Compound, Case, Theory, Remark, Infrared band strength per cell for out-of-plane polarisation [km/mol]
(101) surface of α-cristobalite SiO₂ with 4.9 Q³ silanols/nm², "band of the rock of CH3 bonded to N (mixed with the antisymmetric deformation of CH3 bonded to N; the highest in wavenumber of 3 such; 3 modes per cell) at the reacting site after the step Mg-O-H* + Hf(NMe2)4 → Mg-O-Hf(NMe2)3* + HNMe2 (earlier: MgCp2 binds at O-H and loses Cp as CpH, then H2O replaces the grafted group's Cp with OH, releasing CpH), cell area 1.6 nm²", GGA-PBEsol, not checked against measurements; the product may have lower forms, 23